Calculated properties

Within GGA-PBEsol, carbon interstitial impurity at the Σ3 (111)[1-10] symmetric tilt grain boundary of CsCl-type NiAl (solute coverage of one atom per 0.57 nm²) (remark: not checked against measurements) is found to have a segregation energy at the most stable site, relative to an interstitial site in bulk NiAl (negative = favourable) of -1.21 eV.